DFT results

| compound | symmetry | method | result |
|---|---|---|---|
| YPtGa3 | I4mm | r2SCAN | formation energy from the elements -0.8 eV/atom |
| ordered BeTe0.75Se0.25 | P-4m2 | r2SCAN | formation energy from the elements -0.6 eV/atom |
| ZnCa2O3 | C2/c | r2SCAN | shear modulus G 47 GPa; Young's modulus E 122 GPa |
| Hg3La2O6 | R-3c | r2SCAN | mass per unit volume 6.25 g/cm^3; decomposition energy (negative if stable) 53 meV/atom; cohesive energy per atom 4.28 eV/atom |